At the GGA-PBE level, TiHfPb₂O₆ (space group P4/mmm) shows a lowest zone-centre optic mode frequency (negative when imaginary) of -232.6 1/cm.
At the PBE+D3(BJ) level, MoTaN₂Cl₂ (space group P6̄m2) shows a lowest zone-centre optic mode frequency (negative when imaginary) of -489.2 1/cm.